Simulation summary

| Formula | Case | Functional | Length of the new In-N bond in the product [Å] | Length of the new C-In bond in the product [Å] |
|---|---|---|---|---|
| InN (000-1) surface, 2×2, In adatoms, otherwise adsorbate-free | reaction In(CH3)3(g) → In(CH3)2* + CH3* (dissociative adsorption; In(CH3)2 goes to the N rest atom and CH3 to the In adatom) at an adatom and the nearest rest atom (bare In and bare N), surface cell area 1.30 nm² | r2SCAN+rVV10 | 2.10 | 2.16 |